Computed values

At the r2SCAN level, SrCu2In5 (space group C2/m) shows a V/N of 23 Å^3/atom.

At the PBEsol level, orthorhombic Nb₄VRu (space group Cmmm) shows a V/N of 16 Å^3/atom.

At the rigid-ion Morse (force field) level, hexagonal MgNiO₂ (space group P6̄m2) shows a V/N of 11 Å^3/atom.

At the PBEsol level, Ag5Al (space group Cmmm) shows a V/N of 16 Å^3/atom.